Computed values

Calculations on a Si atom (bonded to 2 O at 1.65 Å and 2 Si at 2.31 to 2.37 Å; 0.6 Å into the amorphous SiO2 from the interface) in a stack of model structure 3 for the SiO2-on-Si(001) system with PBEsol ΔSCF on HSE06 geometries (remark: atoms' shifts narrowly missed their lab check; one small model of the interface; the frozen core made Si's shifts 12% too large in test molecules; includes this model's interface dipole) yield a Si 2p binding energy shift relative to the average inside the Si layer of 1.64 eV, an initial-state contribution to the Si 2p core-level shift relative to the mean line inside the Si of 0.88 eV and a core-hole screening contribution to the Si 2p shift with respect to the average line inside the elemental silicon of 0.76 eV.
Calculations on wurtzite GaN with Ca on 12.5% of the cation sites and Si on 12.5% of the cation sites (stress-free, one quasi-random Ga36Ca6Si6N48 cell, uniform polarization reversal through the layered hexagonal structure) with HSE06 on r²SCAN+rVV10 geometries yield a computed bandgap (at the transition state) of 2.44 eV.
Calculations on the formation of [WO2Cl(OH)3]²⁻(aq) and H⁺(aq) from [WO2Cl(OH)2(H2O)]⁻(aq) with DLPNO-CCSD(T)/CBS//B3LYP-D4 plus ωB97M-V/SMD solvation with no outer waters and a literature proton hydration energy (remark: the same calculation in ωB97M-V/SMD missed its lab check; the method's mean absolute error on like measurements is 4.4 log units) yield a pKa value at 25 °C of 12.5.
Calculations on [Mn(NH3)(H2O)5]3+ in water (octahedral, quintet) with B3LYP-D4/C-PCM with no outer waters yield a bond length r(O-H) at the H bearing the most positive charge of 0.976 Å, a zero-point energy of 428.4 kJ mol⁻¹ and a coordination number of the Mn center of 6.